Simulation summary

(100) monoclinic N5Nb2Ta2Ti surface (C2/m, no. 12), film thickness 3.5 Å by MACE-MPA-0 (machine-learned potential) => surface formation energy 1.78 J/m2
GeSi3O8 (Cmmm), neutral Ge-on-Si antisite (site 1 of 2), 24-atom cell, from the pure elements by MACE-MPA-0 (machine-learned potential) => defect formation enthalpy ΔHf 3.10 eV
monoclinic NbS4Se2Sn2 (Cm, no. 8) by PBE+D3(BJ) => lattice parameter along the a axis 19.59 Å, lattice parameter b 3.608 Å, cell length c 5.805 Å, density ρ 4.990 g/cm3, average nearest-neighbor distance ⟨dNN⟩ 2.534 Å, β angle of the conventional unit cell 91.06 °
rhombohedral ordered Sn0.5Ge0.5Se0.5Te0.5 (R3m, no. 160) by DFT-LDA => volume 26.4 Å³ per atom